Calculated properties

SiHCl3 adsorbed on Ni-terminated δ-Ni2Si(100) (axes b < a < c) precovered with 22.9 Ni per nm², 1.05 nm² cell by optB88-vdW//rev-vdW-DF2 (remark: the same calculation in rev-vdW-DF2 missed its lab check on clean surfaces; an adsorbed state may be short-lived; it may split as it lands; it binds differently on the clean surface) => adsorption energy difference from the bare surface (positive if weaker) 0.48 eV